Q: What does PBEsol+DMFT give for SrV2O5 [Pmmn]?
A: The largest lasting moment of a d shell in the paramagnet is 0.996 μB and the largest instantaneous moment of a d shell is 1.582 μB.

Q: What does PBEsol+DMFT give for the titanium tantalum nitride TiTaN [#129]?
A: The largest lasting moment of a d shell in the paramagnet is 0.053 μB, the largest instantaneous moment of a d shell is 1.455 μB and the mass enhancement of the quasiparticles is 1.062.

Task: estimate the PBEsol+DMFT result for the neutral tantalum vacancy in Ta-Co-Ag compound TaCo₄Ag [#216] (cell size N_atoms = 24).
Answer: largest lasting moment of a d shell in the paramagnet 0.612 μB and largest instantaneous moment of a d shell 1.537 μB

Task: estimate the PBEsol+DMFT result for the Co-Ni-Pd compound CoNi₄Pd [#123].
Answer: largest lasting moment of a d shell in the paramagnet 1.381 μB, largest instantaneous moment of a d shell 1.812 μB and mass enhancement of the quasiparticles 2.755

Task: estimate the PBEsol+DMFT result for ZrNbW4Cr2N4 [I4mm].
Answer: largest lasting moment of a d shell in the paramagnet 0.100 μB, largest instantaneous moment of a d shell 1.808 μB and mass enhancement of the quasiparticles 1.056

Q: What does PBEsol+DMFT give for substitutional arsenic on the selenium site (next to 1 V and 2 Zr) in zirconium vanadium selenide ZrVSe₄ [#10] (25% As doping)?
A: The largest lasting moment of a d shell in the paramagnet is 0.423 μB and the largest instantaneous moment of a d shell is 1.883 μB.

Q: What does PBEsol+DMFT give for Ti substituting for Ta (site 1 of 2) in 6R-TaS2 [R3m] (1 in 8)?
A: The largest lasting moment of a d shell in the paramagnet is 0.126 μB and the largest instantaneous moment of a d shell is 1.499 μB.

Q: What does PBEsol+DMFT give for substitutional lead on the magnesium site in Mg-Rh compound MgRh₂ [#227] (25% Pb doping)?
A: The largest lasting moment of a d shell in the paramagnet is 0.113 μB and the largest instantaneous moment of a d shell is 1.212 μB.

Q: What does PBEsol+DMFT give for the (010) surface of PdGaF6 [P-1] (3.7 Å film)?
A: The largest lasting moment of a d shell in the paramagnet is 0.994 μB and the largest instantaneous moment of a d shell is 1.227 μB.

Task: estimate the PBEsol+DMFT result for Fe substituting for Mn in Mn2Rh3Sb [P-3m1] (1 in 12).
Answer: largest lasting moment of a d shell in the paramagnet 3.961 μB and largest instantaneous moment of a d shell 4.056 μB

Q: What does PBEsol+DMFT give for the lithium tantalum ruthenium silicide LiTaRuSi [#216]?
A: The largest lasting moment of a d shell in the paramagnet is 0.017 μB and the largest instantaneous moment of a d shell is 1.454 μB.

Task: estimate the PBEsol+DMFT result for N substituting for O (site 1 of 2) in CaNi4O8 [R-3m] (1 in 16).
Answer: largest lasting moment of a d shell in the paramagnet 1.762 μB and largest instantaneous moment of a d shell 1.833 μB

Task: estimate the PBEsol+DMFT result for substitutional indium on the aluminum site (site 1 of 3) in Pt-Ni-Al compound Pt₂NiAl₃ [#160] (1/12 substitution).
Answer: largest lasting moment of a d shell in the paramagnet 0.151 μB and largest instantaneous moment of a d shell 1.036 μB

Q: What does PBEsol+DMFT give for a (0001) film of ruthenium iridium oxide Ru₂IrO₆ (~8 Å thick ({111} of the parent cubic lattice), outermost O replaced by Se)?
A: The largest lasting moment of a d shell in the paramagnet is 1.090 μB, the largest instantaneous moment of a d shell is 1.833 μB and the mass enhancement of the quasiparticles is 2.351.

Q: What does PBEsol+DMFT give for substitutional nitrogen on the boron site in chromium tetraboride [#71] (1/24 substitution)?
A: The largest lasting moment of a d shell in the paramagnet is 0.093 μB and the largest instantaneous moment of a d shell is 1.806 μB.

Q: What does PBEsol+DMFT give for a (100) slab of strontium manganese carbide SrMn₂C₂ [#139] (7.1-Å-thick slab)?
A: The largest lasting moment of a d shell in the paramagnet is 2.283 μB and the largest instantaneous moment of a d shell is 2.807 μB.

Q: What does PBEsol+DMFT give for substitutional chromium on the indium site in indium orthoniobate [#13] (1/4 substitution)?
A: The largest lasting moment of a d shell in the paramagnet is 2.950 μB and the largest instantaneous moment of a d shell is 3.084 μB.

Task: estimate the PBEsol+DMFT result for a neutral Nb-on-Sn antisite in Nb5SnGe2 [Fmmm] (32-atom cell).
Answer: largest lasting moment of a d shell in the paramagnet 0.129 μB and largest instantaneous moment of a d shell 1.741 μB

Q: What does PBEsol+DMFT give for substitutional platinum on the gallium site in D019 Fe₃Ga (1/6 substitution)?
A: The largest lasting moment of a d shell in the paramagnet is 1.499 μB and the largest instantaneous moment of a d shell is 2.198 μB.

Task: estimate the PBEsol+DMFT result for the molybdenum indium oxide MoInO₄ [#109].
Answer: largest lasting moment of a d shell in the paramagnet 0.533 μB, largest instantaneous moment of a d shell 1.651 μB and mass enhancement of the quasiparticles 1.505

Task: estimate the PBEsol+DMFT result for FePt3Ni3 [Cm].
Answer: largest lasting moment of a d shell in the paramagnet 2.639 μB and largest instantaneous moment of a d shell 2.858 μB

Q: What does PBEsol+DMFT give for the Mn-Fe-Co compound Mn₃Fe₅Co [#44]?
A: The largest lasting moment of a d shell in the paramagnet is 1.943 μB and the largest instantaneous moment of a d shell is 2.686 μB.

Task: estimate the PBEsol+DMFT result for the barium iron tin oxide Ba₃Fe₂SnO₉ [#164].
Answer: largest lasting moment of a d shell in the paramagnet 3.869 μB and largest instantaneous moment of a d shell 4.018 μB

Q: What does PBEsol+DMFT give for substitutional manganese on the tungsten site in D019 WCo₃ [#194] (1/6 substitution)?
A: The largest lasting moment of a d shell in the paramagnet is 1.963 μB and the largest instantaneous moment of a d shell is 2.717 μB.

Task: estimate the PBEsol+DMFT result for the Co-Pd-Ni compound Co₂Pd₃Ni [#1].
Answer: largest lasting moment of a d shell in the paramagnet 1.689 μB, largest instantaneous moment of a d shell 1.929 μB and mass enhancement of the quasiparticles 3.977

Task: estimate the PBEsol+DMFT result for substitutional manganese on the copper site in AgCu₂PS₄ [#31] (1/8 substitution).
Answer: largest lasting moment of a d shell in the paramagnet 4.634 μB and largest instantaneous moment of a d shell 4.677 μB

Task: estimate the PBEsol+DMFT result for the neutral oxygen vacancy (next to 2 Cr and 1 Te) in MnCr₂TeO₈ [#65] (cell size N_atoms = 24) (remark: not the ground state).
Answer: largest lasting moment of a d shell in the paramagnet 2.947 μB and largest instantaneous moment of a d shell 3.107 μB

Task: estimate the PBEsol+DMFT result for a (110) film of titanium nickel germanide TiNiGe (slab thickness of about 8 Å, indexed in the ordered cell, Ge atoms nearest the surface replaced with Si).
Answer: largest lasting moment of a d shell in the paramagnet 0.234 μB and largest instantaneous moment of a d shell 1.655 μB

Q: What does PBEsol+DMFT give for NbTeBr₃ [#13]?
A: The largest lasting moment of a d shell in the paramagnet is 0.044 μB and the largest instantaneous moment of a d shell is 1.592 μB.

Q: What does PBEsol+DMFT give for substitutional ruthenium on the platinum site in A15 Nb₃Pt (25% Ru doping)?
A: The largest lasting moment of a d shell in the paramagnet is 0.090 μB and the largest instantaneous moment of a d shell is 1.732 μB.

Task: estimate the PBEsol+DMFT result for Co2NiGa3 [P4/mmm].
Answer: largest lasting moment of a d shell in the paramagnet 0.181 μB, largest instantaneous moment of a d shell 1.373 μB and mass enhancement of the quasiparticles 1.387

Q: What does PBEsol+DMFT give for the neutral tungsten vacancy (site 1 of 2) in W₂TiSi₂C₅ [#156] (cell size N_atoms = 40)?
A: The largest lasting moment of a d shell in the paramagnet is 0.076 μB and the largest instantaneous moment of a d shell is 1.468 μB.